{"compound": "hydroxylated SnO2(110) surface of rutile carrying 4.7 terminal plus 4.7 bridging OH per nm²", "system": "surface O atom (bonded to Sn, and to W of the adsorbate; 0.1 Å above the adsorbate-free surface's top heavy atom) beside the adsorbed product of the step O-H* + WF6 → O-WF5* + HF, surface concentration Γ = 0.78 nm⁻²", "method": "r²SCAN+rVV10", "remark": "the product may have lower forms", "bond length O-Sn [Å]": 2.07, "bond length O-W (to the adsorbate) [Å]": 1.78}
{"compound": "amorphous In-Ga-Zn oxide (In:Ga:Zn = 2:3:1)", "system": "O atom (bonded to 1 In, 1 Ga and 2 Zn; 2.90 Å from the defect) at an O vacancy (charge +2; the missing O was bonded to 2 Ga and 1 Zn; nearest metals Ga at 2.0 Å, Zn at 2.1 Å, Zn at 2.7 Å, Ga at 3.2 Å and Ga at 3.2 Å)", "method": "r2SCAN", "remark": "not checked against measurements; a learned potential made the glass; includes a lasting rearrangement of the glass; without the cell's charged background, about 0.2 eV higher per unit of positive charge; with the core hole its sign may differ", "initial-state O 1s binding-energy shift (relative to its element's mean in the defect-free film) [eV]": 0.23, "initial-state O 1s binding-energy shift (relative to the same atom without the defect) [eV]": 0.23}
{"compound": "(0001)-oriented wurtzite-phase ZnO, surface-hydroxylated to 5.6 bridging OH groups/nm²", "system": "I atom (bonded to Si; accepting an H bond from O) of intact adsorbed SiH2I2, surface concentration Γ = 0.92 nm⁻²", "method": "HSE06 ΔSCF on r²SCAN+rVV10 geometries", "remark": "its lab check passed, but had no case like this; the slab has an unscreened polarization field; the slab's own field lowers the top's lines by roughly 0.2 eV against the substrate's; at best metastable, as a reacted form is lower; a bond of the surface opens", "core-level I 3d5/2 binding energy (from the vacuum level of the adsorbate-free surface, calibrated to one measured line) [eV]": 621.78}
{"compound": "free-standing (011) slab of polar orthorhombic (Pca21) HfO2 with 8 cation layers", "system": "P along [001], double-sided H2O adsorption (3 per face) with 1 H⁺ removed at P+ and re-adsorbed at P−, all per 37 Å² cell", "method": "r²SCAN on r²SCAN+rVV10 geometries", "remark": "not checked against measurements; the bare film is only metastable", "energy change from the bare film (per cell, taking up H2O, negative if favorable) [eV]": -9.500}
{"compound": "bare TiN(100)", "system": "C atom (bonded to H and 2 C, and to Ti of the surface; one of 2 alike) of intact adsorbed benzaldehyde, coverage 0.86 per nm²", "method": "r²SCAN ΔSCF on r²SCAN+rVV10 geometries", "remark": "not checked against measurements", "core-level C 1s binding-energy shift (relative to C bonded to H and 2 C in gaseous benzaldehyde, a mean over 2 such atoms, after adding the adsorbate-free surface's work function) [eV]": -3.84, "initial-state part of the C 1s shift (relative to C bonded to H and 2 C in gaseous benzaldehyde, a mean over 2 such atoms, after adding the adsorbate-free surface's work function) [eV]": -1.25, "final-state (screening) part of the C 1s shift (relative to C bonded to H and 2 C in gaseous benzaldehyde, a mean over 2 such atoms, after adding the adsorbate-free surface's work function) [eV]": -2.59}
{"compound": "pristine NiO(100) surface", "system": "etch step *OH + *OH → *O + H2O(g) (H2O forming from OH and a neighbouring OH; once the site has reacted with 2 HBr), simulation cell with a 1.38 nm² cross-section parallel to the surface", "method": "RPBE//r²SCAN+rVV10", "remark": "not checked against measurements; a higher saddle may lie on the way; includes a rearrangement after desorption; no Hubbard U; the initial surface may have a lower form", "overall barrier (largest rise from any state to a later one, desorption included) [eV]": 0.83}
{"compound": "NiSi", "space_group": "Pnma", "system": "O at an interstitial site, another low-energy site, O with 2 Si and 1 Ni neighbors, 1.32 Å from the nearest ideal Si lattice position", "method": "r2SCAN", "shortest O-Si distance [Å]": 1.66, "shortest O-Ni distance [Å]": 1.85}
{"compound": "atomic S on the Pd(111) surface", "system": "1.7 S atoms/nm², most stable site", "method": "rev-vdW-DF2", "largest displacement of a host atom [Å]": 0.08, "strain energy of the host lattice [eV]": 0.08}